rutile TiO2 with 2 B for Ti and 1 O vacancy in 16 formula units, lowest arrangement found, stress-free, space group P1, the ideal rutile cell's axes a ≤ b, single domain at 0 K and fixed strain / r2SCAN+rVV10 with PBEsol's Born charges and ε∞ (remark: this method missed its lab check; the cell is polar, so this may be a frozen ferroelectric's response; undoped rutile TiO2 comes out much too soft) / c-axis relative permittivity between −1 and +1 MV/cm 81.8 / change in c-axis polarization on applying 1 MV/cm along c with the stiffer polarity 7.05 μC/cm2 / dielectric energy density at 1 MV/cm along the stiffer of the ±c directions 3.48 J/cm³ / induced dipole moment per unit volume at 1 MV/cm along +c or −c, whichever is dielectrically softer 7.26 μC/cm2 / stored energy density at 1 MV/cm along c (softer field polarity) 3.63 J/cm³
anatase TiO2 with 1 Al for Ti and 1 F for O in 16 formula units, lowest arrangement found, stress-free, space group Pm, the ideal anatase cell's axes a ≤ b, single domain at 0 K and fixed strain / PBEsol (remark: the same calculation in r2SCAN+rVV10 missed its lab check) / large-signal ε<sub>r</sub> (E ∥ b, ±1 MV/cm) 55.1 / b-axis polarization induced by an electric field of 1 MV/cm 4.79 μC/cm2 / energy stored per unit volume in a 1 MV/cm field parallel to b 2.38 J/cm³
rutile TiO2 with 1 B for Ti and 1 F for O in 8 formula units, lowest arrangement found, stress-free, space group P1, the ideal rutile cell's axes a ≤ b, single domain at 0 K and fixed strain / LDA (remark: the same calculation in r2SCAN+rVV10 missed its lab check; the cell is polar, so this may be a frozen ferroelectric's response; undoped rutile TiO2 comes out much too soft) / large-signal ε<sub>r</sub> (E ∥ b, ±1 MV/cm) 73.1 / polarisation response to a 1 MV/cm field along b, in the less polarisable sense 6.28 μC/cm2 / ESD at 1 MV/cm along b (stiffer bias polarity) 3.09 J/cm³ / b-axis polarization induced by a 1 MV/cm field of the softer polarity 6.50 μC/cm2 / stored energy density at 1 MV/cm along the b axis for the softer field polarity 3.25 J/cm³
rutile phase of TiO<sub>2</sub>, (100) film at +3% biaxial strain, space group Pnn2, the ideal rutile cell's axes, single domain at 0 K and fixed strain / PBEsol (remark: the same calculation in r2SCAN+rVV10 missed its lab check; the cell is polar, so this may be a frozen ferroelectric's response; undoped rutile TiO2 comes out much too soft) / effective out-of-plane k value over ±1 MV/cm 108 / electric-field-induced polarisation normal to the film plane at 1 MV/cm 9.44 μC/cm2 / energy-storage density W at 1 MV/cm normal to the film 4.80 J/cm³
rutile TiO2 with 2 Al for Ti and 1 O vacancy in 8 formula units, lowest arrangement found, (100) film clamped to the lattice of RuO2, space group P1, the ideal rutile cell's axes, single domain at 0 K and fixed strain / PBEsol (remark: the same calculation in r2SCAN+rVV10 missed its lab check; functionals give different space groups; the cell is polar, so this may be a frozen ferroelectric's response; undoped rutile TiO2 comes out much too soft) / effective out-of-plane k value over ±1 MV/cm 32.5 / out-of-plane ΔP at 1 MV/cm (stiffer polarity) 2.75 μC/cm2 / electrostatic energy density stored at 1 MV/cm in the dielectrically stiffer direction along the film normal 1.37 J/cm³
superlattice built from repeated rutile TiO<sub>2</sub>/SnO<sub>2</sub> (001) bilayers, repeated bilayer of 2 and 2 cation planes, free of stress, P-421m structure, ideal rutile basis ordered so that a ≤ b, constant-strain monodomain values at 0 K / LDA (remark: the same calculation in r2SCAN+rVV10 missed its lab check; undoped rutile TiO2 comes out much too soft) / relative permittivity perpendicular to the layers, evaluated between ±1 MV/cm 24.8 / electric-field-induced polarisation along the stacking direction at 1 MV/cm 2.10 μC/cm2 / stored energy density at an out-of-plane field of 1 MV/cm 1.05 J/cm³
Ruddlesden-Popper form of Ca<sub>3</sub>Ti<sub>2</sub>O<sub>7</sub>, (001) film at 0% biaxial strain, space group Cmc21, the ideal Ruddlesden-Popper cell's axes a ≤ b, single domain at 0 K and fixed strain / r2SCAN+rVV10 with PBEsol's Born charges and ε∞ (remark: this method missed its lab check; the cell is polar, so this may be a frozen ferroelectric's response) / effective out-of-plane k value over ±1 MV/cm 25.9 / electric-field-induced polarisation normal to the film plane at 1 MV/cm 2.21 μC/cm2 / energy-storage density W at 1 MV/cm normal to the film 1.11 J/cm³
perovskite compound SrTiO<sub>3</sub>, film with -3% biaxial strain in the (111) plane, C2/m symmetry, pseudocubic frame with a ≤ b ≤ c, single-domain state at constant strain and 0 K / r2SCAN+rVV10 with PBEsol's Born charges and ε∞ (remark: this method missed its lab check; omits the quantum motion that keeps real SrTiO3 non-polar) / effective out-of-plane k value over ±1 MV/cm 203 / electric-field-induced polarisation normal to the film plane at 1 MV/cm 17.88 μC/cm2 / energy-storage density W at 1 MV/cm normal to the film 7.39 J/cm³